DFT results

According to DFT-LDA, CuPbBi2 [P4/mmm] has an average DOS within approximately ±0.2 eV of the Fermi level of 0.455 states/eV per atom and an average v_F of 9.750 10⁵ m/s.